Q: What does one-shot HSE06 on r2SCAN+rVV10 orbitals and geometries give for a Pca2_1 Hf₀.₅Zr₀.₅O₂ (001) slab in vacuum (6 cation layers) (P along c, Hf/Zr alternating planes, 1×2, +P face capped with 2 OH⁻ and −P face with 2 H⁺, 2×Lu_Hf and 1×V_O per 53 Å² cell, dopants in the topmost cation layer at the H⁺-capped −P face) (remark: not checked against measurements)?
A: The lutetium dissolution energy (bixbyite Lu₂O₃ in, monoclinic HfO₂ out) is -0.250 eV per Lu.